DFT results

VWTi2O8 (Cm) by GGA-PBEsol → mean distance from Ti to its 5 nearest neighbours 1.946 Å, mean distance from W to its 5 nearest neighbours 1.902 Å
VTi2HfO8 (Cm) by GGA-PBE → mean distance from Ti to its 5 nearest neighbours 1.968 Å, mean distance from Hf to its 5 nearest neighbours 2.028 Å